Simulation summary

| compound | system | functional | remark | ¹⁷O quadrupole coupling constant (C_Q) [MHz] |
|---|---|---|---|---|
| a-InGaZnO<sub>4</sub> (cooling rate 3 K/ps) | O atom (bonded to 1 In, 1 Ga and 2 Zn; 2.99 Å from the defect) at an O vacancy holding one H (charge -1; as H on metal; the missing O was bonded to 1 Ga and 3 Zn; nearest metals Zn at 2.0 Å, Ga at 2.0 Å, In at 2.1 Å, Zn at 2.8 Å and Ga at 2.9 Å) | HSE06 on r2SCAN geometries | such values missed their lab check; a learned potential made the glass; metals trap two of the electrons, and in HSE06 such forms are almost never as stable as charge +1 | -1.87 |